We ran r2SCAN+U on BaYZn$_{3}$CoO$_{7}$ in Cmc2$_{1}$, orthorhombic and found that its calculated E$_{g}$ is 1.51 eV.